DFT-PBE gives a two-dimensional crystal of SnNb2Te6 a work function of 4.66 eV.
GFN1-xTB (tight binding) gives ordered Ga0.75Al0.25N [#156] (-2.25% uniaxial deformation along [0001]) an energy relative to the unstrained structure of 3.610 meV/atom and a uniaxial stress (tension positive) of -4.013 GPa.
DFT-PBEsol predicts that Ti2ZrSnO8 [I-4] (-1.2% uniaxial strain along [001]) has a calculated electronic band gap of 2.34 eV.
MACE-MPA-0 (machine-learned potential) gives VReS3Se [#156] (remark: doubtful: it includes the strain energy of another functional's geometry) a formation energy of -0.50 eV/atom.
MACE-MPA-0 (machine-learned potential) gives ordered PdRuGe0.5Si0.5 [#187] a formation energy of -0.20 eV/atom.
DFT-r2SCAN gives ScCu2InO4 [#164] (remark: doubtful) a hole effective mass (harmonic mean over directions) of 3.718 m_e.
MACE-MPA-0 (machine-learned potential) predicts that delta′-niobium nitride [#194] (-0.8% uniaxial deformation along [1-100]) has an energy relative to the unstrained structure of 0.936 meV/atom and a uniaxial stress (tension positive) of -3.469 GPa.
DFT-PBEsol predicts that rock-salt InAs [Fm-3m] (-0.8% uniaxial strain along [110]) has a mean density of states in a window of roughly ±0.2 eV centred on EF of 0.557 states/eV per atom, a Fermi-surface average of vF of 8.512 10⁵ m/s, an energy relative to the unstrained structure of 0.354 meV/atom and a uniaxial stress (tension positive) of -0.610 GPa.
DFT (LDA) predicts that CoNiO2 [#10] ((001) in-plane biaxial strain of +2.4%, no out-of-plane cell relaxation) (remark: doubtful) has a mean density of states in a window of roughly ±0.4 eV centred on EF of 1.018 states/eV per atom.
DFT-r2SCAN gives cesium lithium molybdate [#216] a polycrystalline Poisson's ratio ν (Hill average) of 0.333, a speed of sound (longitudinal, polycrystalline) of 4.055 km/s, a S-wave velocity of the polycrystalline material of 2.028 km/s and a Debye temperature from elastic wave velocities of 244.4 K.
PBE+U predicts that V2Fe2Al2O9 [#3] has a formation energy of -2.35 eV/atom.
PET-OMAD-S (machine-learned potential) predicts that β-Sn3N4 [P63/m] has a single-crystal elastic constant C11 of 151.1 GPa, a single-crystal elastic constant C12 of 108.9 GPa, a single-crystal elastic constant C13 of 68.72 GPa, a single-crystal elastic constant C33 of 238.0 GPa and a single-crystal elastic constant C44 of -15.67 GPa.